TaRuRhAl (space group #119)
functional: vdW-DF3-opt2
average DOS within approximately ±0.2 eV of the Fermi level: 0.332 states/eV per atom
mean Fermi velocity ⟨vF⟩: 5.576 10⁵ m/s

ZrIrAuZn (space group #119)
functional: DFT (LDA)
average DOS within approximately ±0.2 eV of the Fermi level: 0.366 states/eV per atom
mean Fermi velocity ⟨vF⟩: 2.525 10⁵ m/s

Al5Si (space group #65)
functional: DFT-HSE06
average DOS within approximately ±0.2 eV of the Fermi level: 0.345 states/eV per atom

CaMg6Sc (space group #187), on the lattice of CaMg6Y
functional: WC
average DOS within approximately ±0.2 eV of the Fermi level: 0.820 states/eV per atom

RuCuAl (space group P4/nmm)
functional: DFT (LDA)
average DOS within approximately ±0.2 eV of the Fermi level: 0.752 states/eV per atom

SrAu5 (space group P6/mmm), on the lattice of SrPt5
functional: HSE12
average DOS within approximately ±0.2 eV of the Fermi level: 0.286 states/eV per atom

TiNbGaAl (space group #47), -1% biaxial strain in the (100) plane
functional: vdW-DF3-opt2
average DOS within approximately ±0.2 eV of the Fermi level: 0.568 states/eV per atom
mean Fermi velocity ⟨vF⟩: 4.695 10⁵ m/s
total energy per atom referenced to zero strain: 1.174 meV/atom
average in-plane stress (σxx + σyy)/2 (tensile > 0): -1.079 GPa

TiHf2Ga (space group #123)
functional: DFT-HSE06
average DOS within approximately ±0.2 eV of the Fermi level: 0.598 states/eV per atom

CaRh2GeP (space group #107)
functional: BEEF-vdW
average DOS within approximately ±0.2 eV of the Fermi level: 0.574 states/eV per atom

Au2AgCuIn2 (space group #115)
functional: r2SCAN-L
average DOS within approximately ±0.2 eV of the Fermi level: 0.382 states/eV per atom

LaSbAs (space group #187)
functional: r2SCAN+D3(BJ)
average DOS within approximately ±0.2 eV of the Fermi level: 0.585 states/eV per atom

Ta2B (space group #160)
functional: rev-vdW-DF2
average DOS within approximately ±0.2 eV of the Fermi level: 0.614 states/eV per atom

LiSrZrAu (space group #216)
functional: DFT-r2SCAN
average DOS within approximately ±0.2 eV of the Fermi level: 0.772 states/eV per atom
mean Fermi velocity ⟨vF⟩: 2.668 10⁵ m/s

Y2FeZnO6 (space group #148), on the lattice of La2FeZnO6
functional: DFT-PBEsol
average DOS within approximately ±0.2 eV of the Fermi level: 0.603 states/eV per atom
degree of spin polarisation around EF: -100 %
largest local magnetic moment (spin contribution): 1.611 Bohr magnetons

PbTe3 (space group #123), on the lattice of SnTe3
functional: SCAN
remark: doubtful: the k-mesh, or the interpolation on it, may be too coarse
average DOS within approximately ±0.2 eV of the Fermi level: 0.392 states/eV per atom
mean Fermi velocity ⟨vF⟩: 11.63 10⁵ m/s

Sr2PdZn (space group #160)
functional: DFT-HSE06
average DOS within approximately ±0.2 eV of the Fermi level: 0.510 states/eV per atom
mean Fermi velocity ⟨vF⟩: 6.119 10⁵ m/s

ScCo2BSi (space group #107)
functional: LDA (VWN)
average DOS within approximately ±0.2 eV of the Fermi level: 0.400 states/eV per atom

CaGe (space group #63)
functional: DFT-HSE06
average DOS within approximately ±0.2 eV of the Fermi level: 0.297 states/eV per atom

TaVNi6 (space group #65), +2% uniaxial strain along [100]
functional: optB88-vdW
average DOS within approximately ±0.2 eV of the Fermi level: 0.570 states/eV per atom

CSi2 (space group #12)
functional: DFT-PBEsol
average DOS within approximately ±0.2 eV of the Fermi level: 0.217 states/eV per atom

FePt2Sb (space group I4/mmm), on the lattice of FeRh2Sb
functional: DFT-r2SCAN
average DOS within approximately ±0.2 eV of the Fermi level: 0.788 states/eV per atom
mean Fermi velocity ⟨vF⟩: 3.414 10⁵ m/s
degree of spin polarisation around EF: -16.25 %
largest local magnetic moment (spin contribution): 2.977 Bohr magnetons

Sc2S (space group #186)
functional: DFT (LDA)
average DOS within approximately ±0.2 eV of the Fermi level: 0.844 states/eV per atom

ZrNb2C2 (space group #166), on the lattice of TaNb2C2
functional: DFT (LDA)
average DOS within approximately ±0.2 eV of the Fermi level: 0.305 states/eV per atom

Ir2PdAl3 (space group P4/mmm), on the lattice of Ir2PdGa3
functional: DFT-PBEsol
average DOS within approximately ±0.2 eV of the Fermi level: 0.191 states/eV per atom
Drude plasma energy ħω_p averaged over directions: 5.449 eV
free-carrier plasma energy in the ab plane: 4.944 eV
free-carrier plasma energy in the c direction: 6.341 eV
orientation-averaged ρλ product: 15.95 10⁻¹⁶ Ω m²
ρλ perpendicular to the c-axis: 18.63 10⁻¹⁶ Ω m²